First-principles data

| Crystal | Space group | Case | Functional | Charge-state -3 formation energy (E_F at the VB maximum) [eV] |
|---|---|---|---|---|
| defect chalcopyrite Al2CdTe4 | I-4 | Te_Al, Wyckoff site 2b, x = 0, y = 0, z = 0.5, growth conditions minimizing the defect formation energy | r2SCAN+rVV10 with HSE06 band edges | 7.28 |